SrCuAs (I41md), La substituting for Sr, 1 in 10 / r2SCAN / energy of substitution: -0.4 eV
monoclinic Sc$_2$Ge$_2$Te$_5$(010) (Cm, monoclinic), t$_{film}$ = 11.7 Å / optPBE-vdW / electron affinity χ: 4.0 eV
alpha-WB (I41/amd) / optB88-vdW / calculated bandgap: 0.0 eV [experimental value: band gap 0 eV (a metal, no gap)]
orthorhombic Ti$_4$GeN$_2$O (Amm2, orthorhombic) / r2SCAN / DOS near E$_F$ (about ±0.4 eV): 0.491 states/eV per atom
Sc3ZrO (Pm-3m), neutral Sc interstitial, 35-atom cell / mBEEF / DOS near E$_F$ (about ±0.4 eV): 1.068 states/eV per atom
tetragonal ZrPd$_{14}$Au (P4/mmm, tetragonal), neutral antisite gold on the palladium sublattice (site 5 of 5), 32-atom supercell, referenced to the pure elements / PBEsol / formation energy: -0.1 eV
orthorhombic Sr$_2$CuO$_3$ (Immm, orthorhombic), carbon replacing oxygen (next to 2 Cu), 16.7% C doping / HSE06 / DOS near E$_F$ (about ±0.4 eV): 0.062 states/eV per atom
monoclinic Sc$_6$S$_5$(110) (C2/m, monoclinic), t$_{film}$ = 15.5 Å / LDA (remark: doubtful: it includes the strain energy of another functional's geometry) / surface energy per unit area: 1.4 J/m2
tetragonal Co$_5$CuGa$_4$(110) (P4/mmm, tetragonal), t$_{film}$ = 8.0 Å / HSE12s / magnetic moment: 0.9 μB/atom
CaLaPt4In2 (P-6m2), (11-20) surface, 4.6 Å film / PBEsol / surface energy per unit area: 1.1 J/m2
monoclinic Sn$_3$GeSi$_2$(010) (Cm, monoclinic), H-passivated thin film, t = 8.5 Å / PBEsol / electron affinity χ: 3.5 eV
tetragonal SrTiNiAs$_2$ (I$\bar{4}$m2, tetragonal) / r2SCAN / calculated bandgap: 0.0 eV
monoclinic CdFeGe$_2$O$_6$ (C2/c, monoclinic) / r2SCAN / volume: 12 A^3/atom
monoclinic Ga$_4$Al$_4$N$_7$P (Cm, monoclinic), neutral vacancy on the aluminum sublattice (site 2 of 4), 32-atom supercell / optB88-vdW (remark: doubtful: a label or description may not fit the structure that was computed) / total magnetic moment per cell: 0.375 μ_B / max. atomic spin moment m$_s$: 0.230 μ_B
rhombohedral ordered Mg$_{0.25}$Hg$_{0.5}$Zn$_{0.25}$S(11$\bar{2}$0) (R3m, rhombohedral), t$_{film}$ = 8.0 Å / PBEsol / E$_{vac}$ − E$_{VBM}$: 6.0 eV
orthorhombic RbAlS$_2$(110) (Ama2, orthorhombic), t$_{film}$ = 13.1 Å / LDA / calculated direct gap E$_g$,dir: 2.510 eV
Ca2Mg3Zn (R-3m), In substituting for Zn, 1 in 4 / PBEsol / DOS near E$_F$ (about ±0.4 eV): 0.642 states/eV per atom
Mn6Co5Ni (Immm) / SevenNet-0 (machine-learned potential) / lowest optical-branch frequency at the BZ center (negative for an imaginary mode): 23.19 cm^-1
La4BiAsSe2 (P2/m), neutral As interstitial, 32-atom cell, from the pure elements / PBEsol / formation energy: 1.6 eV
TiNi5Si (P4/mmm), Co substituting for Ni (12-fold site), 1 in 20 / optB86b-vdW / DOS near E$_F$ (about ±0.4 eV): 0.243 states/eV per atom
AgCu2PS4 (Pmn21), Pb substituting for Ag, 1 in 4 / LDA (remark: doubtful: it includes the strain energy of another functional's geometry) / energy of substitution: 1.0 eV
β-Ti$_3$Au (Pm$\bar{3}$n, cubic), palladium replacing titanium, substitution level 1/24 / r²SCAN+rVV10 / DOS near E$_F$ (about ±0.4 eV): 0.939 states/eV per atom
tetragonal Cu$_4$MnSe$_4$(001) (I$\bar{4}$2m, tetragonal), t$_{film}$ = 5.6 Å / BLYP / magnetic moment: 0.3 μB/atom
monoclinic FePTe(001) (P2$_1$/c, monoclinic), t$_{film}$ = 8.2 Å / PBEsol / surface energy per unit area: 1.3 J/m2
PtCuZn3 (C2/c), (001) surface, 8.7 Å film / r2SCAN / avg. NN distance r$_{NN}$: 2.589 Å / distance between the top and bottom atomic planes of the slab: 6.929 Å / minimum nearest-neighbour distance: 2.539 Å
trigonal Ti$_8$C$_3$P$_2$N$_3$ (P$\bar{3}$m1, trigonal) / MACE-MPA-0 (machine-learned potential) / formation energy: -1.3 eV atom⁻¹
cubic HfPdZn$_2$ (F$\bar{4}$3m, cubic), neutral vacancy on the zinc sublattice (next to 4 Hf and 4 Zn), 32-atom supercell / AM05 / DOS near E$_F$ (about ±0.4 eV): 0.472 states/eV per atom
RbNaCdO$_2$, (001) surface slab, thickness ≈ 7 Å, indices referred to the ordered cell / HSE06 / calculated direct gap E$_g$,dir: 2.618 eV
hexagonal SrHSBr(11$\bar{2}$0) (P6$_3$mc, hexagonal), t$_{film}$ = 9.3 Å / r2SCAN / distance between the top and bottom atomic planes of the slab: 7.531 Å / minimum nearest-neighbour distance: 1.342 Å
tetragonal Y$_5$InSe$_4$ (I4/m, tetragonal) / PET-OMat-S (machine-learned potential) / Hill-averaged shear modulus G$_H$: 32.99 GPa / Young's modulus (Voigt–Reuss–Hill average): 84.56 GPa / second-order elastic constant C$_{11}$: 136.7 GPa / second-order elastic constant C$_{12}$: 35.36 GPa / second-order elastic constant C$_{13}$: 19.66 GPa / second-order elastic constant C$_{33}$: 158.2 GPa
tetragonal MgIr$_8$(100) (I4/mmm, tetragonal), t$_{film}$ = 8.2 Å / SevenNet-0 (machine-learned potential) / surface energy per unit area: 3.1 J/m2
tetragonal ScAgW$_2$O$_8$ (I$\bar{4}$m2, tetragonal) / HSE06 / volume: 14 A^3/atom